DFT results

## pyrite-type GeN₂ (#205)
DFT (PBEsol) results
cell volume per atom: 8.6 A^3/atom

## monoclinic sodium silver arsenide Na₅AgAs₂ (#12)
DFT (PBEsol) results
cell volume per atom: 23.4 A^3/atom

## tetragonal potassium iron arsenide KFeAs (#129)
MACE-MPA-0 (machine-learned potential) results
cell volume per atom: 27.3 A^3/atom

## monoclinic ordered CdS₀.₂Te₀.₂Se₀.₆ (#6)
DFT (r2SCAN) results
cell volume per atom: 29.4 A^3/atom

## chalcopyrite ZnGeSb2 (I-42d)
hybrid DFT (HSE06) results
cell volume per atom: 28.5 A^3/atom

## Ca2IrRhZn4 (Amm2)
r²SCAN+SOC results
cell volume per atom: 18.9 A^3/atom

## triclinic YNa₂KBr₅Cl (#1)
DFT (PBEsol) results
cell volume per atom: 31.7 A^3/atom

## hexagonal U₃RuRh₂Sn₃ intermetallic (#174)
DFT (PBEsol) results
cell volume per atom: 20.1 A^3/atom

## Zr2TiPdTe8 (Pm)
r²SCAN+rVV10 results
cell volume per atom: 29.0 A^3/atom

## YAgSTe (P21)
DFT (r2SCAN) results
cell volume per atom: 25.7 A^3/atom

## BaCuO4 (P-1)
hybrid DFT (HSE06) results
cell volume per atom: 14.4 A^3/atom

## rhombohedral Ni₃AuBi₈ intermetallic (#148)
MACE-MPA-0 (machine-learned potential) results
cell volume per atom: 25.2 A^3/atom